Simulation summary

According to r2SCAN+rVV10, TaNi<sub>2</sub>Se<sub>2</sub>S [P2<sub>1</sub>/m, no. 11] has a total DOS at the Fermi energy calculated with SOC of 0.61 per eV per atom.
At the r2SCAN level, La<sub>3</sub>NiIr<sub>2</sub>Sn<sub>3</sub> [P-62m, no. 189] shows a total DOS at the Fermi energy calculated with SOC of 0.44 per eV per atom.
At the r2SCAN level, Cr6Rh5Ir [Immm] shows a total DOS at the Fermi energy calculated with SOC of 1.07 per eV per atom and a cohesive energy with SOC of 4.63 eV/atom.
According to r2SCAN+rVV10, SnAs<sub>2</sub>Po<sub>4</sub> [R-3m, no. 166] has a total DOS at the Fermi energy calculated with SOC of 0.09 per eV per atom.
At the r2SCAN+rVV10 level, AuSb<sub>3</sub>S [P2<sub>1</sub>/m, no. 11] shows a total DOS at the Fermi energy calculated with SOC of 0.17 per eV per atom.
According to r2SCAN, La3Mg2Sn [Cmmm] has a total DOS at the Fermi energy calculated with SOC of 1.02 per eV per atom.
At the r2SCAN level, SrIrGa<sub>4</sub> [Pmma, no. 51] shows a total DOS at the Fermi energy calculated with SOC of 0.26 per eV per atom.
According to r2SCAN, Rb<sub>2</sub>Np<sub>3</sub>RuO<sub>12</sub> [R-3m, no. 166] has a total DOS at the Fermi energy calculated with SOC of 0.11 per eV per atom.